DFT results

Calculations on C at the Te position (C_{Te}) in α-Bi2Te3 (at the 6c lattice site, which has 3 bismuth and 2 tellurium atoms as neighbours (mean distance 3.36 Å)) with r²SCAN+rVV10 (remark: this charge state isn't settled) yield a distance from the C atom to its nearest neighbour, Te (charge +3) of 2.04 Å, a displacement of the C atom from the lattice site (charge +3) of 4.61 Å, a distance from the C atom to its nearest neighbour, Bi (charge -1) of 2.33 Å, a displacement of the C atom from the lattice site (charge -1) of 0.93 Å, a distance from the C atom to its nearest neighbour, Bi (charge -2) of 2.26 Å and a displacement of the C atom from the lattice site (charge -2) of 0.71 Å.